Calculated properties

| formula | symmetry | case | theory | remark | result |
|---|---|---|---|---|---|
| Sr₄Zn₃Si | Pmm2, #25 | neutral missing Zn atom (site 3 of 3), calculated in a cell of 32 atoms | r2SCAN | - | mean outward relaxation of the nearest neighbours around the defect 0.117 Å; displacement d_max of the most displaced host atom 0.119 Å |
| Sr₂SnO₂S₂ | C2/m, #12 | - | r2SCAN | - | cell volume per atom 20.0 Å³ per atom |
| RbKCl2 | Fm-3m | (110) surface, 10.8 Å film | PBEsol+D3 | - | theoretical smallest direct gap 4.019 eV |
| MgGa₆Al | P4/mmm, #123 | - | HSE06 | - | B_0 55 GPa |
| Ca3V2O8 | C2/m | Ir substituting for Ca (site 1 of 2), 1 in 12 | PBEsol | - | total magnetic moment per cell 1 Bohr magnetons; largest atomic spin magnetic moment 0.218 Bohr magnetons |
| SnPtTa₄S₁₂ | P1̄, #2 | - | SOGGA | doubtful: it includes the strain energy of another functional's geometry | E_form -0.85 eV atom⁻¹ |
| luzonite Cu₃AsS₄ | - | Hg replacing Cu (site 1 of 2), on 1 of 15 sublattice sites | r²SCAN+rVV10 | - | substitutional energy 1.08 eV |
| CsPdO₆I | P312, #149 | (112̄0) face, film 7.7 angstroms in thickness | r2SCAN | - | electron affinity χ 5.73 eV |
| Hf₃Ni₄Ge₂Si₂ | Immm, #71 | - | PBEsol | - | density of states within about 0.4 eV of the Fermi energy 0.370 states/eV per atom; Voigt–Reuss–Hill shear modulus 110.8 GPa; Young's modulus E in the Hill approximation 276.5 GPa; highest zone-center phonon frequency of the computed cell 413.3 cm-1; Poisson's ratio (Voigt–Reuss–Hill average) 0.248; polycrystalline longitudinal elastic wave velocity v_l 5.625 km/s |
| ZrTiFe₂Ir₂Al₂ | P4̄m2, #115 | - | DSH | - | theoretical largest eigenvalue gap in the neighborhood of the Fermi level 1.732 eV; theoretical occupied-unoccupied gap 1.732 eV |
| 3R-cuprous aluminate | - | - | HSE06 | - | theoretical largest eigenvalue gap in the neighborhood of the Fermi level 3.493 eV; theoretical occupied-unoccupied gap 3.493 eV |
| MgAl₂Se₄ | I4̄2m, #121 | As replacing Se, on 1 of 20 sublattice sites | PBEsol | - | total magnetic moment per cell 1 Bohr magnetons; largest atomic spin magnetic moment 0.347 Bohr magnetons |
| YAgAl | P-6m2 | (11-20) surface, 6.9 Å film | r2SCAN | doubtful: the cells may differ in a second way, such as a distortion that only some of them made, so their differences needn't come from the stated change | work function 3.84 eV |
| TiVO₄ | Pmma, #51 | - | WC | - | density of states within about 0.4 eV of the Fermi energy 0.411 states/eV per atom; spin polarization near E_F 80.39 %; largest atomic spin magnetic moment 0.926 Bohr magnetons |
| Ba₂PN₃ | P1̄, #2 | Sr replacing Ba (11-fold site), on 1 of 12 sublattice sites | DD-r²SCANH+SOC | - | theoretical largest eigenvalue gap in the neighborhood of the Fermi level 3.464 eV; theoretical occupied-unoccupied gap 3.464 eV |
| TiRuAl₅ | P4/mmm, #123 | neutral missing Ti atom, calculated in a cell of 28 atoms | LDA | - | density of states within about 0.4 eV of the Fermi energy 0.400 states/eV per atom |